PBE gives HfZr3Se8 in Amm2, no. 38 (remark: doubtful: it includes the strain energy of another functional's geometry) a formation energy of -1.07 eV per atom. MACE-MPA-0 (machine-learned potential) predicts that WMoO6 in Imma, no. 74 (P = 2 GPa) has an average volume per atom of 14.3 Å³/atom. r²SCAN gives NaBiO3 in R-3c, no. 167 a computed direct band gap of 0.718 eV. LDA gives Au2VCS in P-6m2 a D(E) averaged from about 0.2 eV below to about 0.2 eV above E_F of 0.739 states/eV per atom. PBEsol predicts that Ti2AlSn in P63/mmc has a formation energy of -0.21 eV per atom. PET-OMat-S (machine-learned potential) predicts that Hf2ZrC3 in I4/mmm, no. 139 has an average volume per atom of 12.7 Å³/atom. r²SCAN gives WTeO6 in P4mm, no. 99 an electron band mass of 0.31 m0. optB86b-vdW predicts that MoReS2Se2 in P-6m2 has a D(E) averaged from about 0.2 eV below to about 0.2 eV above E_F of 0.396 states/eV per atom.